Simulation summary

- SrNb₂O₄ in Pbcm, orthorhombic: r2SCAN, at 300 K with vibrations vibrationally corrected r²SCAN volume at 300 K 13.52 Å^3/atom
- Li₂Cu₅Si₄O₁₄ in P1̄, triclinic: r2SCAN+U with the gap of HSE06, with independent particles thin-film extinction coefficient (k) at λ = 193 nm 0.29, optical constant n of the film at a wavelength of 193 nm 1.81
- La₅CuBi₃ in P6₃/mcm, hexagonal: r²SCAN width of the spectral range with hyperbolic behavior 0.00 eV, C*ab 3, CIELAB L* 70.2, CIELAB red–green component 1, CIELAB b* -3, minimum plasma frequency over polarization directions 1.56 eV
- Bi4Ta2O11 in P-1, (101) surface: r²SCAN surface energy per unit area 0.52 J m⁻²
- In₂S₃ in I4₁md, tetragonal: DD-RSH-CAM with spin-orbit coupling theoretical VBM–CBM gap 3.72 eV; vs experiment: In2S3 (β, I41/amd): band gap 2.0 eV (direct)
- NdNiBi in F-43m: r2SCAN+rVV10 average volume per atom 23.6 Å^3/atom
- CaPtAl6 in P4/mmm, (001) surface: r²SCAN WF 3.42 eV
- Sc₂TiO₅ in Cmcm, orthorhombic: r2SCAN+U+rVV10 total magnetic moment per atom 0.00 μB per atom
- KN₅(010) in Pnma, orthorhombic: r²SCAN surface energy per unit area 0.02 J m⁻²
- Hf₅Al₃N(112̄2) in P6₃/mcm, hexagonal: r²SCAN surface energy per unit area 1.97 J m⁻²
- Rb₃Au₇ in Cmmm, orthorhombic: the Boltzmann equation for a metal (r2SCAN, scaled by Ziman's formula, with PBEsol's spin-orbit correction) electrical resistivity due to phonon scattering at 77 K in the Ziman approximation, using r2SCAN with any correction for spin-orbit interaction 9.55 μΩ-cm
- In₂MoO₆(100) in P4₂/mnm, tetragonal: r²SCAN surface energy per unit area 0.87 J m⁻²
- La₂N in R3̄m, rhombohedral, wavelength: 633, thickness: 10: r2SCAN, for the best-conducting or the mean polarisation (remark: above a zero of ε1 at 2.80 eV that is too damped to count) first plasmon energy Ep (best-conducting or mean polarisation) 11.62 eV
- spinel MgCr₂S₄: r²SCAN enthalpy of formation -1.25 eV per atom
- K2SiP2 in Ibam: ensemble Monte Carlo (on r2SCAN's valleys corrected by HSE06) (remark: with couplings borrowed from higher states) electron peak velocity v_peak 0.87 10⁷ cm/s, applied field needed to bring electrons to 90% of their highest drift velocity 290 kV/cm, Monte Carlo electron mobility along the field 43 cm²/Vs, average electron energy at 100 kV/cm 0.049 eV, average electron transit velocity for the first 50 nm traveled in a 100 kV/cm field 0.38 10⁷ cm/s, electron vd (100 kV/cm) 0.39 10⁷ cm/s
- In3AsSe2S in Pmn21: HSE (remark: or more) maximum effective mass of holes over all directions with the HSE06 hybrid functional 50 mₑ
- Zr5Sn2C3 in R-3m: the bands' velocities (r2SCAN, with PBEsol's spin-orbit correction) plasma frequency (r2SCAN, with any SOC correction) 4.37 eV
- Sr₃Ge₂N₂(100) in P2₁/m, monoclinic: r²SCAN surface energy per unit area 0.78 J m⁻²
- LiAcBi in P4/nmm, tetragonal: r2SCAN+rVV10 plasma frequency along the a axis 0.72 eV, ωp (E ∥ b) 0.72 eV, plasma frequency along the c axis 0.51 eV, plasma frequency maximized over polarization directions 0.72 eV
- Ba7Mo4O19 in C2/m: G₀W₀@r2SCAN onset of fast impact ionization (II) by conduction electrons in one-shot GW 9.96 eV, theoretical Eg (G0W0, as used in the ionization rates) 3.99 eV, G0W0 onset energy for rapid impact ionization by hot holes 10.0 eV, hot-electron lifetime 15 eV above the conduction band edge (G0W0) 1.35 fs
- SrInAlTe₄ in P4/nbm, tetragonal: DD-RSH-CAM with spin-orbit coupling theoretical VBM–CBM gap 1.62 eV
- Mg₃TeO₆ in R3̄, rhombohedral: HSE theoretical VBM–CBM gap 5.22 eV
- Zr2SnC MAX phase in P63/mmc: r²SCAN rigidity modulus 86.7 GPa, Young's modulus of elasticity 215 GPa; vs experiment: Young's modulus 178 GPa (211 MAX phase)
- K2ZnSi2O6 in C2221: r²SCAN enthalpy of formation -2.58 eV per atom